Calculated properties

B2GP-PLYP-D3(BJ)//ωB97X-D3(BJ) predicts that the gas-phase dissociative ionization e⁻ + ZrCl3(NHMe) → ZrCl3⁺ + NHMe + 2 e⁻ (remark: not checked against measurements) has a thermochemical threshold energy at 0 K of 11.95 eV.
RPBE on r²SCAN+rVV10 geometries predicts that one Sn atom on free-standing monolayer 1T-SnS2 with one S vacancy in the upper face (remark: not checked against measurements) has a barrier to pass through the sheet from where it lands (from above) of 2.46 eV and a barrier to pass through the sheet from where it lands (from below) of 2.51 eV.
optB88-vdW//rev-vdW-DF2 gives C–B bond scission in BC* to give C* and B* on Rh(211) (remark: the same calculation in rev-vdW-DF2 missed its lab check) an activation barrier from the adsorbed reactant of 0.56 eV.
PBE0-D3(BJ)//ωB97X-D3(BJ) gives the gas-phase ion-pair formation e⁻ + ZnH(NMe2) → Zn(NMe2)⁺ + H⁻ + e⁻ (remark: not checked against measurements) a thermochemical threshold energy at 0 K of 9.90 eV.
ωB97M-V//ωB97X-D3(BJ) gives the reactant-side complex (MoOCl4 + Si(OCH3)(OSiH3)3 → MoO(CH3O)Cl3 + SiCl(OSiH3)3, gas phase) (singlet; second reactant: a molecular model of a methoxy group; surface modeled: silica) (remark: not checked against measurements) an enthalpy at 298 K relative to the separated reactants of -64.0 kJ/mol.
B2GP-PLYP-D3(BJ)//ωB97X-D3(BJ) gives the gas-phase dissociative electron attachment e⁻ + SiMe2Br → SiMeBr⁻ + CH3 (remark: not checked against measurements) a thermochemical threshold energy at 0 K of 1.43 eV.
LDA gives GaN:Sc (50 cat%), layered hexagonal structure with the layers fixed flat (+2% biaxial strain relative to the wurtzite phase's (0001) plane, one Ga24Sc24N48 SQS cell) (remark: not checked against measurements) an energy relative to the wurtzite film of 68.2 meV per formula unit.
ωB97M-V//PBE0-D3(BJ) predicts that the gas-phase reaction AlH3 → AlH + H2 (remark: this method missed its lab check on main-group barriers) has an activation enthalpy at 298 K (one step) of 269.9 kJ/mol.
rev-vdW-DF2 gives AlCl adsorbed on Ru(0001) (remark: this method missed its lab check) an adsorption energy (negative if bound) of -3.06 eV and a formation energy (against Al(s), HCl(g) and H2(g)) of -2.67 eV.
r²SCAN ΔSCF on r²SCAN+rVV10 geometries predicts that a surface O atom (bonded to Si, and to Zr of the adsorbate; 0.1 Å above the adsorbate-free surface's top heavy atom) beside reacted Zr(NEt2)4 (turned into C16H42N4Zr (with H2 from the slab, on O)) on α-cristobalite SiO2(101) with 4.9 single silanols per nm² (coverage 0.61 per nm²) (remark: its lab check passed, but had no case like this; other products may be lower) has a core-level O 1s binding energy (from the vacuum level of the adsorbate-free surface, calibrated to one measured line) of 536.23 eV, a core-level O 1s binding-energy shift (relative to the substrate's own line) of -1.74 eV, an initial-state part of the O 1s shift (relative to the substrate's own line) of -0.87 eV and a final-state (screening) part of the O 1s shift (relative to the substrate's own line) of -0.87 eV.
r2SCAN predicts that an O vacancy with added N near the interface of amorphous Al2O3 on amorphous InGaZnO4 (6.4 Å into the amorphous InGaZnO4 from interface 1) (remark: one site in one model; the defect moves or rebonds away from this site; a lower structure may be missing; includes a wider rearrangement of the stack; not checked against measurements) has a binding energy (positive if bound) relative to a free N atom (charge +2 before and after) of 2.61 eV, a binding energy (positive if bound) relative to a free N atom (Fermi level at the VBM of amorphous InGaZnO4) of 3.84 eV and a binding energy (positive if bound) relative to a free N atom (Fermi level at mid-gap of amorphous InGaZnO4) of 3.08 eV.
r²SCAN-D4//ωB97X-D3(BJ) predicts that the gas-phase conversion of TiCl4 to Ti(SiHCl2)Cl3 via silylation by SiH2Cl2 with release of HCl (remark: not checked against measurements) has a reaction enthalpy at 298 K of 171.1 kJ/mol.
harmonic transition-state theory on optB88-vdW//rev-vdW-DF2 predicts that the reaction Ti(N(CH3)2)2Cl* → Ti(N(CH3)2)2* + Cl* on Al-terminated Al3Ti(110) (remark: the same calculation in rev-vdW-DF2 missed its lab check on barriers) has a log10 of the forward rate constant in s⁻¹ (200 °C) of 8.0, a log10 of the forward rate constant in s⁻¹ (300 °C) of 8.8, a log10 of the forward rate constant in s⁻¹ (400 °C) of 9.5 and a log10 of the backward rate constant in s⁻¹ (300 °C, per site at unit coverages) of 11.8.
r²SCAN+rVV10//rev-vdW-DF2 predicts that Al/Ir-terminated IrAl(110) with adsorbed cyclo-C(CCH2)CHCHCHCH (remark: the same calculation in rev-vdW-DF2 missed its lab check) has an adsorption energy (negative if bound) of -3.54 eV and a formation energy (against CH4(g) and H2(g)) of 7.87 eV.
RPBE//rev-vdW-DF2 predicts that the reaction HCN* → CN* + H* on Si-terminated ZrSi2(021) (axes c < a < b) (remark: the surface itself rearranges) has an activation barrier from the adsorbed reactant of 1.26 eV and an energy of the transition state relative to the gas-phase reactant of 0.31 eV.
r2SCAN predicts that Fe on B's site at the coherent twin boundary on (111) in BN (F-43m) (a rotation twin, charge 0) has a magnetic moment of Fe (on the site nearest the fault plane) of 3.68 μB and a magnetic moment of Fe (far from the fault) of 0.72 μB.
r²SCAN+rVV10 gives a C atom (bonded to H, 2 C and Pt, and to Zn of the surface) of intact adsorbed Pt(MeCp)Me3 on bare amorphous InGaZnO4 substrate (θ = 0.86 nm⁻²) (remark: one small patch, and a learned potential made the glass) a bond length C-H of 1.09 Å, a shortest bond length C-C of 1.44 Å, a longest bond length C-C of 1.45 Å, a bond length C-Pt of 2.38 Å, a bond length C-Zn (to the surface) of 2.25 Å and a height above the adsorbate-free surface's top heavy atom of 0.6 Å.
ωB97X-D3(BJ) gives gaseous IrCp(PMe3)⁻ (doublet, anion of: (cyclopentadienyl)(trimethylphosphine)iridium) a zero-point energy of 5.349 eV.
LDA gives Hf0.5Zr0.5O2 in the polar orthorhombic Pca2_1 structure with Al replacing 12.5% and Ge replacing 6.25% of the cations, charge-balanced by vacancies on 3.12% of the O sites (zero external stress, random alloy modelled by one Hf13Zr13Al4Ge2O62 SQS) (remark: the cell is held, and may deform if free) a mean static permittivity (at fixed strain) of 22.8, a static permittivity along the long axis a (at fixed strain) of 19.0, a static permittivity along b (at fixed strain) of 23.8 and a static permittivity along the polar axis c (at fixed strain) of 25.6.
DD-r²SCAN gives interstitial Ir in 4H-SiC (P63mc) (net spin 1 μB at charge +2 and 0 μB at charge +1, in a metastable form at charge +1) (remark: one charge is never the lowest (negative U); a lower electronic state was found; such values missed their lab check) a vertical emission energy if radiative (electron capture at charge +2) of 1.05 eV, a vertical photoionization energy (electron release from charge +1) of 2.50 eV, a vertical emission energy if radiative (hole capture at charge +1) of 1.01 eV and a vertical photoionization energy (hole release from charge +2) of 2.45 eV.
binary-encounter-Bethe (BEB) theory on Hartree-Fock orbitals with an ωB97M-V threshold gives gaseous YCl2(NHMe) (name: dichloro(methylamido)yttrium) (remark: not checked against measurements; Hartree-Fock's electronic state may differ from DFT's) a peak total electron-impact ionization cross section of 15.5 Å² and an electron energy at the peak of the ionization cross section of 72 eV.
PBE0-D3(BJ)//ωB97X-D3(BJ) gives gaseous Ti(OEt)⁻ (triplet, anion of: ethoxotitanium) (remark: the singlet is spin-contaminated, so the true gap is probably about twice this) an electronic energy of the singlet relative to the triplet of 0.38 eV.
r2SCAN gives one additional Cl atom incorporated in an amorphous Ru50Ta50 matrix (mean across supercells) (remark: not checked against measurements; a site's energy may be too low, if the glass itself settled; an unconverged hop may be higher; a learned potential made the glass) a zero-point correction to the activation energy of diffusion of 0.00 eV.
transition-state theory on optB88-vdW//r²SCAN+rVV10 gives Mo(CO)6 adsorbed on a full inhibitor layer of isopropanol (bound by iPrOH → C3H7O* + ½ H2; 3.9 per nm²) on clean (110) surface of molybdenum (10 Pa gas pressure, 1.54 nm² cell) (remark: not checked against measurements; with estimated vibrations) a log10 of the equilibrium fractional coverage by the intact molecule, ignoring reactions (250 °C) of -8.5.
HSE06 ΔSCF on r²SCAN geometries gives a Ga atom (neighbours O at 1.84, 1.86, 1.87, 1.88 and 2.14 Å; nearest metal Zn at 3.05 Å; 2.36 Å from the defect) at interstitial H (charge +1; as a hydroxyl; nearest metals Ga at 2.4 Å, In at 2.4 Å, Zn at 2.5 Å, Ga at 2.6 Å and Ga at 2.9 Å) in amorphous InGaZnO_x (In/Ga/Zn molar ratio 2/3/1) (remark: not checked against measurements; a learned potential made the glass; without the cell's charged background, about 0.2 eV higher per unit of positive charge) a core-level Ga 2p binding-energy shift (relative to its element's mean in the defect-free film) of 0.12 eV.
PBEsol on HSE06 geometries predicts that the carbon–vacancy pair (C_Si–V_Si) in diamond cubic silicon (Fd-3m, No. 227) (charge +1, spin 1/2, about C3v symmetry, nucleus: Si with 4 Si at 2.35 to 2.41 Å, 3.75 Å from the atom with the most spin, mean of 6 alike) (remark: sensitive to the k-mesh; the isotropic part lacks core polarization) has an isotropic ²⁹Si hyperfine coupling a of -5.20 MHz and an axial ²⁹Si hyperfine coupling b (A∥ = a + 2b) of -1.34 MHz.
PBE0-D3(BJ) on r²SCAN+rVV10 geometries predicts that one N2 molecule in a-Al2SiO5 (lowest-energy site in one cell, centered 2.39 Å from the nearest atom of the pristine glass, shortest contact N–Al 2.24 Å) (remark: not checked against measurements; a learned potential made the glass; bonds of the glass change) has a solution energy (from the free gas, negative if bound) of 0.19 eV.
LAK + Boltzmann transport with a constant mean free path gives tetragonal Ti3Pd5 (P4/mmm, No. 123) (r2SCAN-optimized geometry) (remark: not checked against measurements; the lattice has imaginary phonons at 295 K in one or more functionals) a transverse orbital magnetoresistance Δρ/ρ (averaged over three axes, with field times mean free path at 100 T nm) of 2.1 %, a transverse orbital magnetoresistance Δρ/ρ (averaged over three axes, with field times mean free path at 1000 T nm) of 53 %, a longitudinal orbital magnetoresistance Δρ/ρ (averaged over three axes, with field times mean free path at 100 T nm) of 0.68 % and a longitudinal orbital magnetoresistance Δρ/ρ (averaged over three axes, with field times mean free path at 1000 T nm) of 11 %.
LC-ωPBE-D3(BJ)/SMD//B3LYP-D4 gives the aqueous cleavage of the Si-O bond of SiF3-OSiH3 (a cluster model of SiO2) by HF with H3PO4 (3 further explicit waters, etchant at 1 mol/L, its parts already together, associative path) (remark: this method missed its lab check; the change with temperature is unreliable) a log10 of the Eyring rate per bond in s⁻¹ (80 °C, 1 mol/L of preassociated etchant) of 5.7 and a log10 of the Eyring rate per bond in s⁻¹ (160 °C, 1 mol/L of preassociated etchant) of 5.2.
DD-PBE0 on HSE06 geometries predicts that the fluorine-vacancy pair (F_O–V_Zn) in zincite (zinc oxide) (charge 0, spin 1/2, about C1 symmetry, nucleus: Zn with 4 O at 1.93 to 2.01 Å, 2.01 Å from the atom with the most spin) has a quadrupole coupling eQVzz/h of ⁶⁷Zn of 16.2 MHz and a net spin on the atom (in its Voronoi cell) of 0.009 electrons.
r²SCAN-D4//ωB97X-D3(BJ) gives gaseous RhCl(CO) (remark: the singlet is spin-contaminated, so the true gap may be twice this) an energy of the singlet relative to the triplet of 25.5 kJ/mol.
transition-state theory on optB88-vdW//r²SCAN+rVV10 predicts that the reaction [C5H9O2]* + Hf(NMe2)4 → NMe2* + [C5H9O2]Hf(NMe2)3* (Hf(NMe2)4 = tetrakis(dimethylamido)hafnium) at a full inhibitor layer of pivalic acid (bound by tBuCOOH + OH* → C5H9O2* + H2O; 3.3 per nm²) on amorphous HfO2 with 6.7 OH per 100 Å² of surface (10 Pa gas pressure, 1.19 nm² cell) (remark: not checked against measurements; a chelated product may be lower; a higher saddle may lie on the way; a product has no bond to the surface, and might desorb; an unconfirmed saddle; one patch of a glass that a learned potential made; with estimated vibrations) has a log10 of the reverse rate constant in s⁻¹ (250 °C) of 2.8.